F on O's site in amorphous In-Ga-Zn oxide (In:Ga:Zn = 3:1:2), mean over sites by DD-PBE0 + transition-state theory with r2SCAN prefactors (remark: a learned potential made the glass; not checked against measurements; a lower hop is often missed; one hop doesn't show how mobile it is) => log₁₀ of the minimum-barrier F site-to-site hop rate (per s), charge +1, at 100 °C -3.5, log₁₀ of the minimum-barrier F site-to-site hop rate (per s), charge +1, at 250 °C 1.0, log₁₀ of the minimum-barrier F site-to-site hop rate (per s), charge +1, at 400 °C 3.6
doubly H-occupied O vacancy in amorphous indium gallium oxide (In/Ga = 1/2), site-averaged by HSE06 (relaxed in HSE06) + transition-state theory with r2SCAN prefactors (remark: a learned potential made the glass; not checked against measurements; only 4 of 8 sites gave a value; a larger cell would probably lower r2SCAN's barrier at some sites) => log10 of the lowest-barrier hop rate per second, two H on metals → one H on metal + hydroxyl, charge 0, 100 °C 0.7, log10 of the lowest-barrier hop rate per second, two H on metals → one H on metal + hydroxyl, charge 0, 250 °C 4.2, log10 of the lowest-barrier hop rate per second, two H on metals → one H on metal + hydroxyl, charge 0, 400 °C 6.3
interstitial F in amorphous In-Ga-O with an In/Ga atomic ratio of 1/1, site-averaged by HSE06 + transition-state theory with r2SCAN prefactors (remark: a learned potential made the glass; not checked against measurements; a lower hop is often missed; one hop doesn't show how mobile it is) => log₁₀ of the minimum-barrier F site-to-site hop rate (per s), charge -1, at 100 °C -0.7, log₁₀ of the minimum-barrier F site-to-site hop rate (per s), charge -1, at 250 °C 3.2, log₁₀ of the minimum-barrier F site-to-site hop rate (per s), charge -1, at 400 °C 5.3
one H trapped in an O vacancy in amorphous InGaZnO$_4$, site-averaged by HISS + transition-state theory with r2SCAN prefactors (remark: a learned potential made the glass; not checked against measurements; in r2SCAN it would probably ionise first at some sites) => log10(rate/s⁻¹) at T = 100 °C, metal-bound H hopping to another metal by the lowest-barrier path, charge +1 -12.9, log10(rate/s⁻¹) at T = 250 °C, metal-bound H hopping to another metal by the lowest-barrier path, charge +1 -5.4, log10(rate/s⁻¹) at T = 400 °C, metal-bound H hopping to another metal by the lowest-barrier path, charge +1 -1.3
interstitial H in amorphous In-Ga-Zn oxide (In:Ga:Zn = 5:1:6), mean over sites by HISS + transition-state theory with r2SCAN prefactors (remark: a learned potential made the glass; not checked against measurements; leaves out hops that are too fast for the theory, which lowers the mean) => log10 of the proton hop rate (s⁻¹) to another O, lowest-barrier hop, charge state +1, 400 °C 8.3
substitutional chlorine impurity (Cl_O) in an amorphous oxide of In and Ga in the atomic ratio 1:5, site-averaged by HISS + transition-state theory with r2SCAN prefactors (remark: a learned potential made the glass; not checked against measurements; a lower hop is often missed; one hop doesn't show how mobile it is) => log₁₀ of the minimum-barrier Cl site-to-site hop rate (per s), charge +1, at 100 °C -17.4, log₁₀ of the minimum-barrier Cl site-to-site hop rate (per s), charge +1, at 250 °C -8.7, log₁₀ of the minimum-barrier Cl site-to-site hop rate (per s), charge +1, at 400 °C -3.8
an O vacancy holding one H in amorphous In-Si-Zn oxide (In:Si:Zn = 3:1:2), mean over sites by DD-PBE0 + transition-state theory with r2SCAN prefactors (remark: a learned potential made the glass; not checked against measurements) => log10(rate/s⁻¹) at T = 100 °C, hydroxyl formation from H bound to metal, lowest-barrier hop, defect charge +1 -0.7, log10(rate/s⁻¹) at T = 250 °C, hydroxyl formation from H bound to metal, lowest-barrier hop, defect charge +1 3.3, log10(rate/s⁻¹) at T = 400 °C, hydroxyl formation from H bound to metal, lowest-barrier hop, defect charge +1 5.6
oxygen vacancy in amorphous indium–gallium oxide (In:Ga atomic ratio 2:1), site-averaged by r2SCAN + transition-state theory (remark: a learned potential made the glass; not checked against measurements; leaves out hops that are too fast for the theory, which lowers the mean) => log10 vacancy hopping rate [s⁻¹], lowest-E$_a$ jump, charge +2, 100 °C 5.5, log10 vacancy hopping rate [s⁻¹], lowest-E$_a$ jump, charge +2, 250 °C 7.7
interstitial H in amorphous In2O3, mean over sites by DD-PBE0 + transition-state theory with r2SCAN prefactors (remark: a learned potential made the glass; not checked against measurements; leaves out hops that are too fast for the theory, which lowers the mean) => log10 of the proton hop rate (s⁻¹) to another O, lowest-barrier hop, charge state +1, 400 °C 9.2
interstitial O in amorphous Ga2O3, mean over sites by DD-PBE0 + transition-state theory with r2SCAN prefactors (remark: a learned potential made the glass; not checked against measurements; a lower hop is often missed) => lg of the lowest-barrier migration-hop rate of the surplus oxide ion in s⁻¹, charge -2, at 100 °C -0.4, lg of the lowest-barrier migration-hop rate of the surplus oxide ion in s⁻¹, charge -2, at 250 °C 3.5, lg of the lowest-barrier migration-hop rate of the surplus oxide ion in s⁻¹, charge -2, at 400 °C 5.6
an O vacancy holding one H in amorphous In-Ga-Sn oxide (In:Ga:Sn = 4:1:1), mean over sites by HISS + transition-state theory with r2SCAN prefactors (remark: a learned potential made the glass; not checked against measurements; in r2SCAN it would probably ionise first at some sites) => log10(rate/s⁻¹) at T = 100 °C, hydroxyl formation from H bound to metal, lowest-barrier hop, defect charge +1 -2.7, log10(rate/s⁻¹) at T = 250 °C, hydroxyl formation from H bound to metal, lowest-barrier hop, defect charge +1 1.8, log10(rate/s⁻¹) at T = 400 °C, hydroxyl formation from H bound to metal, lowest-barrier hop, defect charge +1 4.4
interstitial H in amorphous In-Ga-Sn-Zn oxide (In:Ga:Sn:Zn = 2:1:1:2), site-averaged by HSE06 + transition-state theory with r2SCAN prefactors (remark: a learned potential made the glass; not checked against measurements) => log10 of the proton hop rate (s⁻¹) to another O, lowest-barrier hop, charge state +1, 100 °C 4.3, log10 of the proton hop rate (s⁻¹) to another O, lowest-barrier hop, charge state +1, 250 °C 6.8, log10 of the proton hop rate (s⁻¹) to another O, lowest-barrier hop, charge state +1, 400 °C 8.2
O vacancy in amorphous In–Ga–Mg–O with a cation ratio In:Ga:Mg of 1:1:1, site-averaged by HISS + transition-state theory with r2SCAN prefactors (remark: a learned potential made the glass; not checked against measurements) => log10 vacancy hopping rate [s⁻¹], lowest-E$_a$ jump, charge +2, 100 °C 3.8, log10 vacancy hopping rate [s⁻¹], lowest-E$_a$ jump, charge +2, 250 °C 6.5, log10 vacancy hopping rate [s⁻¹], lowest-E$_a$ jump, charge +2, 400 °C 7.9
H interstitial in amorphous In-Ga-Zn-O (In:Ga:Zn = 4:1:1), site-averaged by DD-PBE0 + transition-state theory with r2SCAN prefactors (remark: a learned potential made the glass; not checked against measurements) => log10 of the proton hop rate (s⁻¹) to another O, lowest-barrier hop, charge state +1, 100 °C 5.9, log10 of the proton hop rate (s⁻¹) to another O, lowest-barrier hop, charge state +1, 250 °C 7.9, log10 of the proton hop rate (s⁻¹) to another O, lowest-barrier hop, charge state +1, 400 °C 9.0
O interstitial in amorphous In-Ga-Zn-O (In:Ga:Zn = 2:1:3), site-averaged by r2SCAN + transition-state theory (remark: a learned potential made the glass; not checked against measurements; it may sooner change its charge at most sites; a lower hop is often missed) => lg of the lowest-barrier O-O bond exchange rate to another O pair in s⁻¹, charge 0, at 100 °C -1.0, lg of the lowest-barrier O-O bond exchange rate to another O pair in s⁻¹, charge 0, at 250 °C 3.1, lg of the lowest-barrier O-O bond exchange rate to another O pair in s⁻¹, charge 0, at 400 °C 5.4
O interstitial in amorphous In-Ga-Zn-O (In:Ga:Zn = 2:1:1), site-averaged by r2SCAN + transition-state theory (remark: a learned potential made the glass; not checked against measurements; it may sooner change its charge at most sites; a lower hop is often missed) => lg of the lowest-barrier migration-hop rate of the surplus oxide ion in s⁻¹, charge -2, at 100 °C 0.7, lg of the lowest-barrier migration-hop rate of the surplus oxide ion in s⁻¹, charge -2, at 250 °C 4.3
an O vacancy in amorphous In-Ga-Zn oxide (In:Ga:Zn = 3:2:1), mean over sites by HSE06 + transition-state theory with r2SCAN prefactors (remark: a learned potential made the glass; not checked against measurements; leaves out hops that are too fast for the theory, which lowers the mean) => log10 vacancy hopping rate [s⁻¹], lowest-E$_a$ jump, charge +2, 100 °C 4.0
an interstitial H2 molecule in amorphous In-Ga-Zn oxide (In:Ga:Zn = 4:2:3), mean over sites beside voids by HISS + transition-state theory with r2SCAN prefactors (remark: a learned potential made the glass; not checked against measurements) => log10 of the lowest-energy-barrier H$_2$ hop rate per second at 100 °C (charge 0) -6.0, log10 of the lowest-energy-barrier H$_2$ hop rate per second at 250 °C (charge 0) -0.7, log10 of the lowest-energy-barrier H$_2$ hop rate per second at 400 °C (charge 0) 2.2
O vacancy with one H inside, in amorphous InHfO (cation ratio In:Hf = 5:1), site-averaged by r2SCAN + transition-state theory (remark: a learned potential made the glass; not checked against measurements; in r2SCAN it would probably ionise first at some sites) => log10(rate/s⁻¹) at T = 100 °C, metal-bound H hopping to another metal by the lowest-barrier path, charge +1 -3.6, log10(rate/s⁻¹) at T = 250 °C, metal-bound H hopping to another metal by the lowest-barrier path, charge +1 1.0, log10(rate/s⁻¹) at T = 400 °C, metal-bound H hopping to another metal by the lowest-barrier path, charge +1 3.6
interstitial O in amorphous In-Ga-Zn oxide (In:Ga:Zn = 1:3:2), mean over sites by HSE06 + transition-state theory with r2SCAN prefactors (remark: a learned potential made the glass; not checked against measurements; it may sooner change its charge at some sites; a lower hop is often missed) => lg of the lowest-barrier migration-hop rate of the surplus oxide ion in s⁻¹, charge -2, at 100 °C 0.2, lg of the lowest-barrier migration-hop rate of the surplus oxide ion in s⁻¹, charge -2, at 250 °C 3.9, lg of the lowest-barrier migration-hop rate of the surplus oxide ion in s⁻¹, charge -2, at 400 °C 5.9
an interstitial N2 molecule in amorphous In-Ga-Zn oxide (In:Ga:Zn = 1:4:1), mean over sites beside voids by DD-PBE0 + transition-state theory with r2SCAN prefactors (remark: a learned potential made the glass; not checked against measurements; a lower hop is often missed; one hop doesn't show how mobile it is) => log10 of the lowest-energy-barrier N$_2$ hop rate per second at 100 °C (charge 0) -13.4, log10 of the lowest-energy-barrier N$_2$ hop rate per second at 250 °C (charge 0) -5.9, log10 of the lowest-energy-barrier N$_2$ hop rate per second at 400 °C (charge 0) -1.8
single Cl-for-O substitution in an amorphous oxide with cation composition In:Ga:Zn = 3:1:1, site-averaged by HISS + transition-state theory with r2SCAN prefactors (remark: a learned potential made the glass; not checked against measurements; a lower hop is often missed; one hop doesn't show how mobile it is) => log₁₀ of the minimum-barrier Cl site-to-site hop rate (per s), charge +1, at 100 °C -11.4, log₁₀ of the minimum-barrier Cl site-to-site hop rate (per s), charge +1, at 250 °C -4.4, log₁₀ of the minimum-barrier Cl site-to-site hop rate (per s), charge +1, at 400 °C -0.6
O vacancy in amorphous In–Mg–Zn–O with a cation ratio In:Mg:Zn of 3:1:2, site-averaged by HSE06 (relaxed in HSE06) + transition-state theory with r2SCAN prefactors (remark: a learned potential made the glass; not checked against measurements) => log10 vacancy hopping rate [s⁻¹], lowest-E$_a$ jump, charge +2, 100 °C 2.8, log10 vacancy hopping rate [s⁻¹], lowest-E$_a$ jump, charge +2, 250 °C 5.7, log10 vacancy hopping rate [s⁻¹], lowest-E$_a$ jump, charge +2, 400 °C 7.4